Calculated properties

formula & symmetry & functional & result \\
\hline
Mg2PtO4 & Imma & r2SCAN+rVV10 & crystal density 6.65 g/cm^3; energy relative to competing phases 11 meV atom⁻¹; cohesive energy 5.06 eV/atom \\
TlLaSiS4 & P21/m & r2SCAN+rVV10 & crystal density 4.69 g/cm^3; energy relative to competing phases -19 meV atom⁻¹; cohesive energy 4.81 eV/atom \\
LaAg2F9 & P4/nbm & r2SCAN & crystal density 3.96 g/cm^3; energy relative to competing phases 80 meV atom⁻¹ \\
LiScCo4 & F-43m & r2SCAN & crystal density 6.11 g/cm^3; energy relative to competing phases 50 meV atom⁻¹; cohesive energy 4.17 eV/atom; D(E_F) 0.66 per eV per atom \\